{"compound": "SrRh2Bi2(010) slab", "space_group": "P21/m", "system": "4.7 Å film", "method": "r²SCAN", "surface energy σ [J/m2]": 0.55}